Q: What does DFT (r2SCAN) give for hexagonal BaGaSiH [P6_3/mmc]?
A: The density ρ is 4.71 g/cm^3, the E_hull (compound itself excluded from the hull) is 15 meV atom⁻¹ and the atomisation energy per atom is 3.48 eV atom⁻¹.